formula	space group	system	theory	work function [eV]
rhombohedral AcSn3	#166	(0001) face	DFT-r2SCAN	3.51
Ru7Cu	P-3m1	(0001) surface	DFT-r2SCAN	4.55
tetragonal TiP2	#140	(112) face	DFT-r2SCAN	4.72
tetragonal YNiSn3	#139	(103) face, treated as non-magnetic	DFT-r2SCAN	3.80
rhombohedral Pb2BiTe4	#166	(10-17) face	r2SCAN+rVV10	4.25
FeSi	C2/m	(010) surface	DFT-r2SCAN	4.97
orthorhombic TmRhGe	#62	(101) face	DFT-r2SCAN	3.16
orthorhombic SrNd3Os4Si12	#44	(210) face	DFT-r2SCAN	4.09
Cr3Si4	I4/mmm	(112) surface, no spin	DFT-r2SCAN	4.23
orthorhombic Y3GaS2	#71	(130) face	DFT-r2SCAN	3.22
monoclinic Sc6GeS3	#11	(10-3) face	r2SCAN+rVV10	3.24
rhombohedral PtTe8	#148	(01-15) face	r2SCAN+rVV10	4.85
Zr3WRe5	Cmcm	(310) surface	DFT-r2SCAN	3.90
rhombohedral Fe6Ga	#166	(21-37) face	DFT-r2SCAN	4.06
tetragonal Fe4Ni5Al10	#87	(211) face, treated as non-magnetic	DFT-PBEsol	4.65
NbPd3	P63/mmc	(20-21) surface	DFT-r2SCAN	4.80
tetragonal RhIr3Si2	#115	(111) face	DFT-r2SCAN	5.21
orthorhombic Sc4Ti3WN8	#59	(011) face	DFT-r2SCAN	3.05
orthorhombic TaNiB	#62	(112) face, treated as non-magnetic	DFT-r2SCAN	4.57
FeNi2Zn	I4/mmm	(213) surface	DFT-r2SCAN	4.62
orthorhombic Pt2CuSi	#62	(011) face	DFT-r2SCAN	5.10
monoclinic Ir2Si	#10	(10-1) face	DFT-r2SCAN	4.88
ScHfCN	P4/nmm	(110) surface	DFT-r2SCAN	3.57
orthorhombic Ca2ScO3	#71	(001) face	DFT-r2SCAN	3.38
hexagonal CaNi2Zn3	#191	(30-31) face, treated as non-magnetic	DFT-r2SCAN	3.65
monoclinic ScTiNiSi2	#12	(20-1) face, treated as non-magnetic	DFT-r2SCAN	3.38
hexagonal NiZn3	#194	(10-10) face, treated as non-magnetic	DFT-r2SCAN	4.44
tetragonal MnCo2	#139	(105) face	DFT-r2SCAN	4.23
monoclinic Ni4GeAs	#11	(210) face, treated as non-magnetic	DFT-r2SCAN	4.85
orthorhombic Tb2Ni2Zn	#71	(013) face, treated as non-magnetic	DFT-r2SCAN	3.20
tetragonal ordered Mg0.2Zn0.8MoGa2	#87	(130) face	DFT-r2SCAN	4.20
tetragonal ScZrP2	#141	(001) face	DFT-r2SCAN	3.73